Compound	System	Method	Remark	Result
a-GaZnO (Ga:Zn = 5:1)	O atom (bonded to 3 Ga; to 2 Ga without the defect; 3.96 Å from the defect) at interstitial H (charge -1; as a hydroxyl; nearest metals Ga at 2.2 Å, Zn at 2.5 Å, Ga at 2.5 Å, Ga at 2.7 Å and Ga at 3.1 Å)	r²SCAN	such values missed their lab check; a learned potential made the glass; metals trap two of the electrons; includes a lasting rearrangement of the glass	quadrupole coupling C_Q of ¹⁷O 5.22 MHz; field-gradient asymmetry η 0.45
a-GaZnO (Ga:Zn = 1:2)	O atom (bonded to 2 Ga and 2 Zn; 2.65 Å from the defect) at interstitial H (charge -1; as H on metal; nearest metals Zn at 1.6 Å, Zn at 1.7 Å, Zn at 2.3 Å, Zn at 2.5 Å and Ga at 2.9 Å)	HSE06 on r2SCAN geometries	such values missed their lab check; a learned potential made the glass; usually not the lowest form at this charge; the sign means little, as η is near 1	quadrupole coupling C_Q of ¹⁷O 3.86 MHz